{"compound": "Ta2Mo3S10", "system": "neutral S vacancy (site 1 of 5) in a sheet, 30-atom cell", "method": "HISS+SOC", "calculated HOMO-LUMO gap [eV]": 0.019}
{"compound": "Ge3Si2", "space_group": "I-4m2", "measured": "Si0.4Ge0.6 (alloy, amorphous): optical gap = 1.41 eV (film, hydrogenated alloy)", "method": "vdW-DF3-opt1", "calculated largest eigenvalue gap in the neighborhood of the Fermi level [eV]": 0.446, "calculated HOMO-LUMO gap [eV]": 0.446}
{"compound": "CoCuAl2", "space_group": "Fm-3m", "system": "(110) surface, 6.1 Å film", "method": "MVS", "D(E) averaged from about 0.2 eV below to about 0.2 eV above EF [states/eV per atom]": 0.586}
{"compound": "Zn₄CdS₃Te₂", "space_group": "Imm2", "method": "DFT (PBEsol)", "remark": "without LO-TO splitting", "highest optical phonon frequency at Γ [cm^-1]": 295}
{"compound": "Mo₃TiS₇Te", "space_group": "P3m1", "system": "neutral Mo(S) defect (site 6 of 7), 36-atom simulation cell", "method": "rVV10", "D(E) averaged from about 0.4 eV below to about 0.4 eV above EF [states/eV per atom]": 0.376, "spin polarization P close to the Fermi level [%]": 33.77, "net spin magnetic moment per cell [Bohr magnetons]": 3.882, "largest atomic spin magnetic moment [Bohr magnetons]": 1.646}
{"compound": "ScYB₄", "space_group": "P6/mmm", "system": "neutral Cᵢ defect, 24-atom simulation cell, with respect to the elemental phases", "method": "DFT-LDA", "remark": "doubtful: it includes the strain energy of another functional's geometry", "defect formation enthalpy ΔHf [eV]": 1.8}
{"compound": "Po₃Bi₂", "space_group": "R3̄m", "system": "nanosheet, layer count 1", "method": "rev-vdW-DF2", "calculated minimum direct energy gap [eV]": 0.584}
{"compound": "InHf₃P", "space_group": "Cmcm", "method": "HSEsol", "average volume per atom [Å³ per atom]": 20}
{"compound": "Sc₈C₄N", "space_group": "R3̄m", "system": "Si(C) defect (site 2 of 2), with 6.25% silicon", "method": "HSE06 hybrid DFT", "remark": "doubtful: the average over energy may be far from the value at the Fermi level itself, and can even change the other way", "D(E) averaged from about 0.4 eV below to about 0.4 eV above EF [states/eV per atom]": 0.371}
{"compound": "SnPt₆Ba₂Ge", "space_group": "C2/m", "method": "r2SCAN meta-GGA", "D(E) averaged from about 0.4 eV below to about 0.4 eV above EF [states/eV per atom]": 0.316}
{"compound": "Bi₄CuAu₅", "system": "film, in (110) orientation,, ≈12 Å thick, Bi → As substitution at the outermost Bi sites", "method": "N12", "WF [eV]": 4.3}
{"compound": "ZrHf₃S₂Se₆", "space_group": "P3m1", "system": "neutral Se(S) defect (site 2 of 2), 36-atom simulation cell, with respect to the elemental phases", "method": "DFT (PBEsol)", "remark": "doubtful: it includes the strain energy of another functional's geometry", "defect formation enthalpy ΔHf [eV]": 0.4}
{"compound": "NiNaO₂(010) slab", "space_group": "Pmmn", "system": "slab thickness = 4.5 Å", "method": "r2SCAN+rVV10", "remark": "doubtful: the average over energy may be far from the value at the Fermi level itself, and can even change the other way", "D(E) averaged from about 0.2 eV below to about 0.2 eV above EF [states/eV per atom]": 0.366}
{"compound": "CoNbSi", "space_group": "Pnma", "method": "PET-OMat-S (machine-learned potential)", "average volume per atom [Å³ per atom]": 13}
{"compound": "monoclinic AlNbO4", "space_group": "C2/m", "system": "Mn substituting for Nb, 1 in 6", "method": "DFT (PBEsol)", "remark": "doubtful: the cell isn't fully relaxed", "net spin magnetic moment per cell [Bohr magnetons]": 2, "largest atomic spin magnetic moment [Bohr magnetons]": 1.556}
{"compound": "Fe3Ge", "space_group": "Pm-3m", "system": "Sc substituting for Fe, 1 in 24", "method": "r2SCAN meta-GGA", "remark": "doubtful", "ΔE_sub [eV]": -0.3}
{"compound": "Ti2MoCu", "space_group": "P4/mmm", "system": "(110) surface, 6.7 Å film", "method": "EAM (force field)", "surface energy [J/m2]": 1.7}
{"compound": "ZnCd₂PbSe₄(010) slab", "space_group": "Cm", "system": "slab thickness = 10.6 Å", "method": "DFT (PBEsol)", "surface energy [J/m2]": 0.2}
{"compound": "NiCoFe₂(110) slab", "space_group": "Pmmm", "system": "slab thickness = 4.0 Å", "method": "DFT (PBEsol)", "WF [eV]": 4.9}
{"compound": "Ruddlesden-Popper Mn₂Sr₃O₇", "system": "neutral v(Sr) defect (9-fold site), 48-atom simulation cell", "method": "r2SCAN+rVV10", "remark": "not the ground state", "net spin magnetic moment per cell [Bohr magnetons]": 26, "largest atomic spin magnetic moment [Bohr magnetons]": 2.531}
{"compound": "GaIn₂Se₂S", "space_group": "P3m1", "system": "neutral v(Se) defect (site 3 of 4), 36-atom simulation cell, with respect to the elemental phases", "method": "rVV10", "defect formation enthalpy ΔHf [eV]": 2.7}
{"compound": "YLa₂Sb₃O₈I₂", "space_group": "I4mm", "method": "HSE06 hybrid DFT", "average volume per atom [Å³ per atom]": 18}
{"compound": "SnNiMg₁₄", "space_group": "Amm2", "method": "DFT (PBEsol)", "D(E) averaged from about 0.4 eV below to about 0.4 eV above EF [states/eV per atom]": 0.406}
{"compound": "In₃PdZr₁₂", "space_group": "P4/mmm", "system": "Ti(Zr) defect (site 3 of 5), with 4.17% titanium", "method": "r2SCAN meta-GGA", "remark": "doubtful: the cells may differ in a second way, such as a distortion that only some of them made, so their differences needn't come from the stated change", "D(E) averaged from about 0.4 eV below to about 0.4 eV above EF [states/eV per atom]": 0.957}
{"compound": "Pt₃Ni₅Si₄", "space_group": "I4̄2m", "method": "HSE06 hybrid DFT", "polycrystalline longitudinal sound velocity [km s⁻¹]": 5.299, "aggregate shear-wave velocity VS [km s⁻¹]": 2.554, "Debye temperature ΘD from the average sound velocity [K]": 360.3}
{"compound": "ZnCd₅S₆", "space_group": "P31m", "method": "r2SCAN meta-GGA", "cell length a [angstrom]": 7.112, "cell parameter along the c axis [angstrom]": 6.688}
{"compound": "Ti3Ni5", "space_group": "P4/mmm", "system": "(110) surface, 4.3 Å film", "method": "WC", "remark": "doubtful: it includes the strain energy of another functional's geometry", "surface energy [J/m2]": 2.2}
{"compound": "RuB", "space_group": "P6̄m2", "system": "Mg(Ru) defect, 1/18 substitution", "method": "r2SCAN meta-GGA", "D(E) averaged from about 0.4 eV below to about 0.4 eV above EF [states/eV per atom]": 0.289}
{"compound": "SiSn", "space_group": "P4322", "system": "(110) surface, 8.5 Å film, hydrogen-capped", "method": "DFT (PBEsol)", "nucleus-to-nucleus film thickness excluding hydrogen atoms [angstrom]": 6.728, "shortest distance between non-H atoms [angstrom]": 2.364}
{"compound": "Na2ScCrO4", "space_group": "P2/m", "system": "neutral O vacancy (6-fold site), 32-atom cell", "method": "DD-r2SCANH", "calculated largest eigenvalue gap in the neighborhood of the Fermi level [eV]": 3.048, "calculated HOMO-LUMO gap [eV]": 3.048, "net spin magnetic moment per cell [Bohr magnetons]": 12, "largest atomic spin magnetic moment [Bohr magnetons]": 3.442}
{"compound": "RhW(110) slab", "space_group": "P4/mmm", "system": "slab thickness = 5.8 Å", "method": "WC", "remark": "doubtful: it includes the strain energy of another functional's geometry", "surface energy [J/m2]": 3.6}
{"compound": "IrCuB", "space_group": "Fdd2", "system": "neutral Cu vacancy, 24-atom cell, from the pure elements", "method": "optB88-vdW", "remark": "doubtful: it includes the strain energy of another functional's geometry", "defect formation enthalpy ΔHf [eV]": 0.6}